With HISS, we obtain for the N-H pair (N_i–H_i) in monoclinic hafnia in #14 (net spin 1 μB at charge +3 and 0 μB at charge +2, in a metastable form at charge +2) (remark: the pair isn't bound at some charges; other motions may carry the capture; such barriers missed their lab check, and real ones can be far lower) a nonradiative electron capture barrier in the Marcus approximation, charge state +3 before capture of 0.52 eV.